With PBEsol+DMFT, we obtain for trigonal Ni₂PbF₆ (P-31m) a largest long-lived d-shell local moment in the paramagnetic state of 1.931 μB and a max. instantaneous d moment of 1.948 μB. Calculations on tetragonal Cr₂SmSi₂ (I4/mmm) with PBEsol+DMFT yield a largest long-lived d-shell local moment in the paramagnetic state of 1.054 μB, a max. instantaneous d moment of 2.251 μB and a mass enhancement factor of 2.068. Calculations on monoclinic PtCo₃Fe (P2₁/m) with PBEsol+DMFT yield a largest long-lived d-shell local moment in the paramagnetic state of 2.399 μB and a max. instantaneous d moment of 2.703 μB. With PBEsol+DMFT, we obtain for tetragonal AuRuMn₂Sb₂ (P-4m2) a largest long-lived d-shell local moment in the paramagnetic state of 3.770 μB and a max. instantaneous d moment of 3.886 μB. Calculations on tetragonal Zn₂Ni₉Fe (P4/mmm) (-2% biaxial strain parallel to (001)) with PBEsol+DMFT yield a largest long-lived d-shell local moment in the paramagnetic state of 2.250 μB and a max. instantaneous d moment of 2.574 μB. Calculations on cubic TlCoRhTi (F-43m) with PBEsol+DMFT yield a largest long-lived d-shell local moment in the paramagnetic state of 0.786 μB, a max. instantaneous d moment of 1.566 μB and a mass enhancement factor of 2.162. With PBEsol+DMFT, we obtain for cubic MoTa₂Ti (F-43m) a largest long-lived d-shell local moment in the paramagnetic state of 0.204 μB, a max. instantaneous d moment of 1.775 μB and a mass enhancement factor of 1.088. Calculations on Pd4Cu5 (I4/mmm) with PBEsol+DMFT yield a largest long-lived d-shell local moment in the paramagnetic state of 0.017 μB, a max. instantaneous d moment of 0.589 μB and a mass enhancement factor of 1.020. With PBEsol+DMFT, we obtain for NbWB2 (P-1) a largest long-lived d-shell local moment in the paramagnetic state of 0.059 μB, a max. instantaneous d moment of 1.677 μB and a mass enhancement factor of 1.030. With PBEsol+DMFT, we obtain for rhombohedral MnCr₃Se₈ (R-3m) (-3% biaxial strain parallel to (0001)) a largest long-lived d-shell local moment in the paramagnetic state of 2.960 μB and a max. instantaneous d moment of 3.237 μB. With PBEsol+DMFT, we obtain for monoclinic V₂Se₅ (P2₁/m) a largest long-lived d-shell local moment in the paramagnetic state of 1.442 μB and a max. instantaneous d moment of 2.183 μB. With PBEsol+DMFT, we obtain for AgMnTiS4 (Imma) (-3% biaxial strain in the (001) plane) a largest long-lived d-shell local moment in the paramagnetic state of 3.832 μB and a max. instantaneous d moment of 3.959 μB.